r²SCAN gives HfB in Cmcm a compression modulus of 203 GPa.

HSE06 gives GaSO3Cl2F in P-1, #2 a calculated direct gap E$_{g}$^dir of 6.05 eV.

r²SCAN predicts that Hf$_{4}$TiSn$_{3}$O$_{16}$ in P2 has a formation energy from the elements of -2.98 eV/atom.

r2SCAN+rVV10 gives the (010) surface of Sn3TeSe2 in P21/c a surface energy γ of 0.26 J m-2.

r²SCAN predicts that a (010) slab of orthorhombic BiNbO$_{4}$ has an E$_{vac}$ − E$_{VBM}$ of 5.57 eV.

r²SCAN predicts that NiO$_{2}$ in Pnnm has a formation energy from the elements of -0.79 eV/atom.

a thermal average over PBEsol's bands (fitted to HSE06's) predicts that rhombohedral BN (carriers: holes) has a conductivity effective mass of holes from the HSE06 band structure of 0.906 m_e.

r²SCAN predicts that Li$_{2}$Ga$_{3}$AlAs$_{2}$Te$_{4}$ in Cm has a mean atomic volume of 27.2 Å^3/atom.

r2SCAN+U gives TiV$_{2}$O$_{7}$ in P1 a modulus of rigidity (G) of 55 GPa and a Young's modulus of 147 GPa.

Boltzmann transport at a constant relaxation time (r2SCAN's bands fitted to HSE06's, with spin-orbit coupling) predicts that K$_{2}$ZrSb$_{2}$Se$_{6}$ in C2/m (temperature: 600, bands: hse06, doping: 21) has a Seebeck coefficient at 600 K and an electron concentration of 10²¹ cm⁻³ in the constant relaxation time approximation of -134 μV K⁻¹, a m*$_{cond}$ (n-type, n = 10²¹ cm⁻³, T = 600 K) of 1.88 m_e, a complexity factor N$_{v}$*K* for n-type doping of 10²¹ carriers/cm³ at 600 K of 1.6, a (S²σ)_max for electron doping (CRTA, τ = 10 fs, T = 600 K) of 32.0 μW/(cm K²), a maximum n-type power factor along the best axis at 600 K (τ = 10 fs) of 48.8 μW/(cm K²) and an n-type PF_best/PF_worst at 600 K and the optimal doping for the best axis of 31.4.

r2SCAN+U predicts that Nb2MoO3 in P4/mmm has a magnetic moment of 0.00 μB/atom.

PBEsol gives Cr$_{2}$AlB$_{2}$ in Cmmm a D$_{calc}$ of 5.48 g/cm^3, an energy relative to the most stable decomposition products of -11 meV per atom and a density of states at the Fermi level of 0.45 per eV per atom.

r²SCAN gives GdBiFe$_{2}$O$_{6}$ in Pmc2$_{1}$ a D$_{calc}$ of 8.13 g/cm^3 and an energy of cohesion of 5.37 eV/atom.

r2SCAN+rVV10 predicts that Rb$_{8}$In$_{27}$Sb$_{19}$ in C2 has a mean atomic volume of 34.5 Å^3/atom.

r²SCAN predicts that HeB$_{12}$ in R-3m has a D$_{calc}$ of 2.49 g/cm^3 and an energy of cohesion of 5.60 eV/atom.

r²SCAN gives AgCdP in F-43m a modulus of rigidity (G) of 21 GPa and a Young's modulus of 59 GPa.